DFT results

gallium tin oxide Ga4SnO7 (Pmn21) by r2SCAN -> electric field gradient (EFG) V_zz at tin nuclei -19.8 ×10²¹ V/m², η of the EFG at Sn 0.03
Ag2Al2Se3Te (C2) by r2SCAN+rVV10 -> electric field gradient (EFG) V_zz at tellurium nuclei -17.7 ×10²¹ V/m², η of the EFG at Te 0.89
lithium strontium rhodium hydride LiSrRhH6 (F-43m) by r2SCAN -> electric field gradient (EFG) V_zz at lithium nuclei 0.00 ×10²¹ V/m², electric field gradient (EFG) V_zz at strontium nuclei 0.00 ×10²¹ V/m², electric field gradient (EFG) V_zz at rhodium nuclei 0.00 ×10²¹ V/m², electric field gradient (EFG) V_zz at hydrogen nuclei 1.00 ×10²¹ V/m², η of the EFG at H 0.29, size of the H NMR quadrupolar coupling C_Q 0.069 MHz
barium nickel phosphide Ba2NiP2 (C2/m) by r2SCAN+rVV10 -> electric field gradient (EFG) V_zz at nickel nuclei -3.46 ×10²¹ V/m², η of the EFG at Ni 0.02, size of the Ni NMR quadrupolar coupling C_Q 13.6 MHz, highest pure quadrupole resonance frequency of nickel 6.78 MHz